Simulation summary

* Cs2TiCl3Br3 (R3m), (11-20) surface, 14.8 Å film: DFT-PBE (remark: doubtful: it includes the strain energy of another functional's geometry) surface energy γ 0.07 J m-2
* trigonal MgCd3Zn2Te6 (P3m1), substitutional As on the Te site (As_Te) (site 6 of 6), 1 in 18: DFT-PBEsol lattice parameter along the a axis 4.439 angstrom, unit-cell edge length c 22.13 angstrom, average bond length at the dopant site (4 nearest neighbors) 2.535 angstrom, relative change in volume per atom -1.539 %
* B2 PdCu (Pm-3m), (110) surface, 10.7 Å film: DFT-PBE WF 5.04 eV
* monoclinic ordered Mg0.5Zn0.5Cl2 (C2/m), sheet, 4 layers: SevenNet-0+D3(BJ) (machine-learned potential) cleavage energy E_cl 0.19 J m-2
* trigonal ordered Ge2.5Si0.5C (P3m1), substitutional Ga on the Ge site (Ga_Ge) (next to 3 Ge and 1 Si), 1 in 20: DFT-PBEsol lattice parameter along the a axis 3.561 angstrom, unit-cell edge length c 12.13 angstrom, average bond length at the dopant site (4 nearest neighbors) 2.350 angstrom, relative change in volume per atom -0.422 %
* 4H-zinc sulfide, substitutional Al on the Zn site (Al_Zn) (site 2 of 2), under +0.5% of biaxial strain in the (0001) plane, 6.25% Al: PW91 computed maximum gap around the Fermi energy 2.326 eV, computed HOMO-LUMO gap 0.000 eV; vs measured: undoped ZnS (4H, P63mc): band gap 3.85 eV
* trigonal zinc silicon nitride(11-20) slab (P3m1), 9.1 Å film: GLLB-SC computed energy band gap 2.64 eV
* tetragonal AuPt(1 1 0) slab (P4/mmm), 9.9 Å film: SevenNet-l3i5 (machine-learned potential) surface energy γ 1.25 J m-2